According to HSE06 hybrid DFT, the complex formed by an aluminum-site vacancy and a nitrogen dopant on an oxygen site in theta-Al2O3 (charge -1, spin 1/2, on the Al site with 4 O at a mean 1.77 Å and the O site with 3 Al at a mean 1.79 Å, about C1 symmetry, nucleus: Al with 5 O at 1.82 to 1.97 Å and 1 N at 2.02 Å, part of the defect, 2.02 Å from the atom with the most spin) (remark: this charge is never the stable one) has a Voronoi spin population of the atom of 0.001 electrons, a PAW-sphere s spin population of the atom of -0.001 electrons, an atomic p spin population ρ_p (PAW sphere) of -0.001 electrons and a d contribution to the site's PAW-sphere spin magnetisation of 0.001 electrons.

According to PBEsol on HSE06 geometries, the complex formed by an yttrium dopant on a hafnium site and a tungsten dopant on a hafnium site in m-HfO2 (charge 0, spin 1/2, about C1 symmetry, nucleus: Y with 7 O at 2.16 to 2.35 Å, part of the defect, 3.31 Å from the atom with the most spin) has a Voronoi spin population of the atom of 0.001 electrons.

At the PBEsol on HSE06 geometries level, the complex formed by a tantalum dopant on a hafnium site and a nitrogen dopant on an oxygen site in Hf1 O4 Zr1 in Pc, no. 7 (polar orthorhombic phase, Hf and Zr in alternate (001) planes, charge -1, spin 1/2, on the O site with 2 Hf and 2 Zr at a mean 2.19 Å, about C1 symmetry, nucleus: Hf with 7 O at 2.03 to 2.29 Å, 3.82 Å from the atom with the most spin) shows a Voronoi spin population of the atom of 0.003 electrons.

According to HSE06 hybrid DFT, the complex formed by a zirconium dopant on an aluminum site and an oxygen dopant on a nitrogen site in wurtzite AlN (charge -1, spin 1/2, about Cs symmetry, nucleus: Zr with 1 O at 2.11 Å and 4 N at 2.11 to 2.80 Å, part of the defect and with the most spin) has a Voronoi spin population of the atom of 0.507 electrons, a PAW-sphere s spin population of the atom of 0.032 electrons, an atomic p spin population ρ_p (PAW sphere) of 0.003 electrons, a d contribution to the site's PAW-sphere spin magnetisation of 0.309 electrons and a f-orbital spin population in the atom's PAW sphere of 0.001 electrons.

At the HSE06 hybrid DFT level, a gold dopant on a silicon site in 4H-SiC (4H polytype, charge -1, spin 1, on the hexagonal site of Si, about Cs symmetry, nucleus: Si with 4 C at 1.81 to 1.90 Å, 3.06 Å from the atom with the most spin, mean of 3 alike) (remark: the ground state is unsure) shows a Voronoi spin population of the atom of 0.009 electrons, a PAW-sphere s spin population of the atom of 0.002 electrons, an atomic p spin population ρ_p (PAW sphere) of 0.003 electrons and a d contribution to the site's PAW-sphere spin magnetisation of 0.001 electrons.

At the DD-PBE0 on HSE06 geometries level, the complex formed by a zinc dopant on a gallium site and an indium dopant on a gallium site in beta-Ga2O3 (charge 0, spin 1/2, on the Ga site with 4 O at a mean 1.84 Å and the Ga site with 6 O at a mean 2.00 Å, about Cs symmetry, nucleus: Ga with 6 O at 1.88 to 2.10 Å, 4.35 Å from the atom with the most spin, mean of 2 alike) shows a Voronoi spin population of the atom of 0.000 electrons.

At the r²SCAN on HSE06 geometries level, the complex formed by nickel at an interstitial site and a boron substitutional in diamond cubic Si in Fd-3m, no. 227 (charge 0, spin 1/2, about Cs symmetry, nucleus: Si with 4 Si at 2.36 to 2.38 Å, 2.93 Å from the atom with the most spin, mean of 2 alike) (remark: another electronic state than HSE06's) shows a Voronoi spin population of the atom of 0.002 electrons.

According to HSE06 hybrid DFT, an iridium dopant on a titanium site in rutile (TiO2) (charge +2, spin 3/2, about D2h symmetry, nucleus: Ir with 6 O at 1.89 to 1.94 Å, part of the defect and with the most spin) has a Voronoi spin population of the atom of 1.591 electrons, a PAW-sphere s spin population of the atom of 0.089 electrons, an atomic p spin population ρ_p (PAW sphere) of 0.009 electrons, a d contribution to the site's PAW-sphere spin magnetisation of 1.619 electrons and a f-orbital spin population in the atom's PAW sphere of -0.001 electrons.

According to DD-PBE0 on HSE06 geometries, Mn on Ga's site next to a vacancy of N in wurtzite GaN in P63mc (charge +3, spin 2, about Cs symmetry, nucleus: Ga with 4 N at 1.92 to 1.99 Å, 3.13 Å from the atom with the most spin, mean of 2 alike) has a Voronoi spin population of the atom of 0.003 electrons.

At the r²SCAN on HSE06 geometries level, Pt on Ga's site in zinc-blende GaAs in F-43m (charge -2, spin 1/2, about Cs symmetry, nucleus: Ga with 4 As at 2.43 to 2.47 Å, 3.84 Å from the atom with the most spin, mean of 2 alike) shows a Voronoi spin population of the atom of 0.026 electrons.

At the PBEsol on HSE06 geometries level, an indium dopant on a tin site in rutile SnO2 (charge 0, spin 1/2, about Cs symmetry, nucleus: Sn with 6 O at 2.04 to 2.08 Å, 4.89 Å from the atom with the most spin, mean of 2 alike) shows a Voronoi spin population of the atom of -0.001 electrons.

At the DD-PBE0 on HSE06 geometries level, a silver dopant on a silicon site in beta-Si3N4 (charge +1, spin 2, about Cs symmetry, nucleus: Si with 4 N at 1.71 to 1.74 Å, 4.14 Å from the atom with the most spin, mean of 2 alike) (remark: the ground state is unsure) shows a Voronoi spin population of the atom of 0.003 electrons.

At the PBEsol on HSE06 geometries level, the complex formed by a fluorine dopant on an oxygen site and a fluorine dopant on an oxygen site in sinoite (Si2N2O) (charge -1, spin 1/2, about Cs symmetry, nucleus: F with 2 Si at 1.89 to 1.92 Å, part of the defect, 1.89 Å from the atom with the most spin) (remark: this charge is never the stable one) shows a Voronoi spin population of the atom of 0.089 electrons.

At the DD-PBE0 on HSE06 geometries level, Hf on La's site next to a vacancy of La in hexagonal La2O3 in P-3m1 (charge -3, spin 1/2, about C1 symmetry, nucleus: La with 7 O at 2.38 to 2.82 Å, with the most spin) (remark: not fully relaxed; probably depends on the cell's size) shows a Voronoi spin population of the atom of 0.103 electrons.

According to r²SCAN on HSE06 geometries, a silver substitutional in C in Fd-3m, no. 227 (charge -2, spin 1/2, about Cs symmetry, nucleus: C with 4 C at 1.52 to 1.55 Å, 2.31 Å from the atom with the most spin) has a Voronoi spin population of the atom of 0.026 electrons.

According to HSE06 hybrid DFT, Y on Zr's site next to Y on Zr's site in ZrSiO4 in I41/amd (charge -1, spin 1/2, about Cs symmetry, nucleus: Y with 8 O at 2.22 to 2.47 Å, part of the defect, 2.47 Å from the atom with the most spin) has a Voronoi spin population of the atom of -0.005 electrons, a PAW-sphere s spin population of the atom of -0.001 electrons, an atomic p spin population ρ_p (PAW sphere) of -0.003 electrons and a d contribution to the site's PAW-sphere spin magnetisation of -0.006 electrons.

According to r²SCAN on HSE06 geometries, an osmium dopant on a zirconium site in monoclinic ZrO2 (charge +3, spin 1/2, about C1 symmetry, nucleus: Zr with 7 O at 2.04 to 2.30 Å, 3.48 Å from the atom with the most spin) has a Voronoi spin population of the atom of 0.006 electrons.

According to DD-PBE0 on HSE06 geometries, the complex formed by a hafnium dopant on a silicon site and a carbon dopant on a silicon site in α-quartz SiO2 (charge +1, spin 1/2, about C1 symmetry, nucleus: Si with 4 O at 1.60 to 1.62 Å, 3.38 Å from the atom with the most spin) has a Voronoi spin population of the atom of -0.001 electrons.